PET-OMat-S (machine-learned potential) gives neutral Si_Ti in TiSiO4 (I-4m2) (24-atom supercell, -1.5% in-plane biaxial strain, (001)-oriented in the ordered crystal's frame, pure-element reservoirs) a defect formation enthalpy ΔH_f of 1.07 eV. DFT-PBE predicts that SnPbCl4 (Pmn21) (remark: doubtful) has a hole effective mass (harmonic mean over directions) of 2.892 m_e.